First-principles data

Q: What does PBEsol give for MgIr6Ga6 [P6/mmm] (at 4 GPa)?
A: The mean density of states in a window of roughly ±0.4 eV centred on EF is 0.615 states/eV per atom.

Q: What does PBEsol give for Ba2FeNbO6 [Amm2] (spins ferromagnetic)?
A: The mean density of states in a window of roughly ±0.4 eV centred on EF is 0.202 states/eV per atom, the spin polarization near the Fermi level is -42.55 % and the maximum spin magnetic moment on a single atom is 3.538 Bohr magnetons.

Task: estimate the PBEsol result for Al5CaHfSb5 [Cm] (+1% (010) biaxial strain, out-of-plane dimension fixed).
Answer: mean density of states in a window of roughly ±0.4 eV centred on EF 0.434 states/eV per atom, strain energy per atom 1.303 meV per atom and half-trace of the in-plane stress tensor (compression negative) 1.076 GPa

Q: What does PBE+rVV10L give for C8FeNi4Y [F-43m]?
A: The mean density of states in a window of roughly ±0.4 eV centred on EF is 0.442 states/eV per atom.

Task: estimate the r2SCAN result for MgZn4CuO6 [P3m1].
Answer: mean density of states in a window of roughly ±0.4 eV centred on EF 0.186 states/eV per atom, spin polarization near the Fermi level -81.39 % and maximum spin magnetic moment on a single atom 0.623 Bohr magnetons

Q: What does r2SCAN give for N8Nb4Ta3Zr [P3m1] ((0001) in-plane biaxial strain of +0.5%)?
A: The mean density of states in a window of roughly ±0.4 eV centred on EF is 0.223 states/eV per atom, the strain energy per atom is 1.162 meV per atom and the half-trace of the in-plane stress tensor (compression negative) is 3.690 GPa.

Q: What does PBEsol give for Bi7Pt4Sb [R3] ((0001) in-plane biaxial strain of -1.6%)?
A: The mean density of states in a window of roughly ±0.4 eV centred on EF is 0.338 states/eV per atom, the strain energy per atom is 4.842 meV per atom and the half-trace of the in-plane stress tensor (compression negative) is -2.149 GPa.

Q: What does LDA give for Cu3Ni4Sn7 [P3m1] (at the lattice parameters of Ni4Cu3In7)?
A: The mean density of states in a window of roughly ±0.4 eV centred on EF is 0.745 states/eV per atom, the spin polarization near the Fermi level is -10.12 % and the maximum spin magnetic moment on a single atom is 0.225 Bohr magnetons.

Task: estimate the PBE result for Al2AsIn6N7 [Cm] (sheared by +1.12% between the [001] and [010] axes).
Answer: mean density of states in a window of roughly ±0.4 eV centred on EF 0.059 states/eV per atom, strain energy per atom 0.273 meV per atom and stress in shear 0.488 GPa

Task: estimate the PBE result for HfSi8Ti3 [C222] ((001) in-plane biaxial strain of +1%).
Answer: mean density of states in a window of roughly ±0.4 eV centred on EF 0.344 states/eV per atom

Q: What does r2SCAN give for Ti3C2Sn [P63/mmc] (on the lattice of Ti3C2Ge)?
A: The mean density of states in a window of roughly ±0.4 eV centred on EF is 0.289 states/eV per atom.

Q: What does revTPSS give for CrFeNiPt [Pmm2] ((100) in-plane biaxial strain of +1.5%)?
A: The mean density of states in a window of roughly ±0.4 eV centred on EF is 0.914 states/eV per atom and the maximum spin magnetic moment on a single atom is 2.873 Bohr magnetons.

Task: estimate the revPBE result for Co9Mg5P7 [P-6] (+2% strain applied along the [0001] axis).
Answer: mean density of states in a window of roughly ±0.4 eV centred on EF 0.646 states/eV per atom

Q: What does PBEsol give for Nb2Ru9Ta [P-3m1] (-2.4% (10-10) biaxial strain, out-of-plane dimension fixed)?
A: The mean density of states in a window of roughly ±0.4 eV centred on EF is 1.029 states/eV per atom, the strain energy per atom is 40.61 meV per atom and the half-trace of the in-plane stress tensor (compression negative) is -19.75 GPa.

Q: What does PBEsol give for MoS4Sn [Imma] (under an applied pressure of 1.5 GPa)?
A: The mean density of states in a window of roughly ±0.4 eV centred on EF is 0.488 states/eV per atom.

Q: What does r2SCAN give for HfMn2O9Sr3 [P4/mmm] (remark: not the ground state)?
A: The mean density of states in a window of roughly ±0.4 eV centred on EF is 0.230 states/eV per atom, the spin polarization near the Fermi level is 12.65 % and the maximum spin magnetic moment on a single atom is 2.812 Bohr magnetons.

Task: estimate the PBE result for IrNbO8Ru2 [Imm2] (under an applied pressure of 5 GPa).
Answer: mean density of states in a window of roughly ±0.4 eV centred on EF 0.482 states/eV per atom

Q: What does PBE give for Co7Ge6Ti4 [Im-3m]?
A: The mean density of states in a window of roughly ±0.4 eV centred on EF is 0.626 states/eV per atom.

Q: What does r2SCAN give for Ge3W5 [P6_3/mcm] ((10-10) in-plane biaxial strain of -1%)?
A: The mean density of states in a window of roughly ±0.4 eV centred on EF is 0.650 states/eV per atom.

Task: estimate the LDA result for NbSn2 [Fddd] (-1.2% strain applied along the [001] axis).
Answer: mean density of states in a window of roughly ±0.4 eV centred on EF 0.522 states/eV per atom

Q: What does r2SCAN give for C3Nb3SiV [P3m1] (-3% strain applied along the [1-100] axis)?
A: The mean density of states in a window of roughly ±0.4 eV centred on EF is 0.479 states/eV per atom, the strain energy per atom is 10.03 meV per atom and the longitudinal stress in uniaxial tension (+) or compression (−) is -8.969 GPa.

Task: estimate the LDA result for Sn2SSe3 [P-3m1] (on the lattice of Mo2SSe3) (remark: doubtful).
Answer: mean density of states in a window of roughly ±0.4 eV centred on EF 0.588 states/eV per atom

Q: What does PBE give for Ag9AuInSn [P4mm] (+1% strain applied along the [001] axis)?
A: The mean density of states in a window of roughly ±0.4 eV centred on EF is 0.297 states/eV per atom, the strain energy per atom is 0.447 meV per atom and the longitudinal stress in uniaxial tension (+) or compression (−) is 0.398 GPa.

Q: What does PBEsol give for Pb3Y5 [P6_3/mcm] ((10-10) in-plane biaxial strain of +1%)?
A: The mean density of states in a window of roughly ±0.4 eV centred on EF is 0.683 states/eV per atom, the strain energy per atom is 2.020 meV per atom and the half-trace of the in-plane stress tensor (compression negative) is 1.247 GPa.